Computed values

CaPtP (Pmc2₁), r²SCAN geometry, a < c < b setting / r2SCAN + Boltzmann transport with a constant mean free path (remark: this method missed its lab check; its Fermi surface is small, so slight doping could change this greatly; it has a gap, or nearly one, in some functional, so may be no metal; a component's sign depends on the scattering that is assumed; the bands' parts of the mean Hall coefficient nearly cancel, so unequal scattering could change even its sign; so anisotropic that a polycrystal's value can lie far from the mean) / ordinary R_H at 295 K (H ∥ a, low-field limit, negative if electron-like): 299 ×10⁻¹⁰ m³/C / ordinary low-field Hall coefficient R_H for B ∥ b at 295 K (negative for electrons): 179 ×10⁻¹⁰ m³/C / low-field ordinary Hall coefficient R_H at 295 K for B ∥ c: -144 ×10⁻¹⁰ m³/C / ordinary ⟨R_H⟩ (295 K, B → 0, orientation average): 112 ×10⁻¹⁰ m³/C
Si(110) with adsorbed H covering the rest of the surface, band of the Si-Si stretch of SiH3 bonded to Si (mixed with the motion of the slab's own bonds; one mode per cell) at the reacting site after the step SiH4(g) → SiH3* + H* (at two bonded surface atoms (bare Si and bare Si)), A_cell = 1.3 nm² / r2SCAN+rVV10 (remark: not checked against measurements; this method's intensities are noisy on Si and Ge, and weak ones by twofold or more; the product may have lower forms; less sure, as it couples to atoms that were held) / IR intensity per cell with the field normal to the surface: 0.1 km/mol
CoSi₂(111) (bare, Si-Co-Si termination), surface Co atom (bonded to 7 Si, and to C of the adsorbate; 0.3 Å below the adsorbate-free surface's top heavy atom) beside reacted Mo(CO)6 (split into C5MoO5 (on Co and Si) and CO (on Co)), θ = 0.91 nm⁻² / r2SCAN ΔSCF on r2SCAN+rVV10 geometries (remark: its lab check passed, but had no case like this; its calibration, in a metal, may not carry over; other products may be lower) / binding energy E_b of the cobalt 2p3/2 level with respect to the Fermi energy after calibration to one experimental line: 779.08 eV
beta-Ga2O3 (C2/m), interstitial Ag / DD-RSH-CAM + a hydrogenic model with r2SCAN's band mass (remark: a lower state may be missing; less sure for a partly filled d or f shell; the host's gap may be too wide; this method missed its lab check) / (+/0) level relative to the valence band maximum: 5.71 eV / (+/0) level's depth below the conduction band minimum: 0.03 eV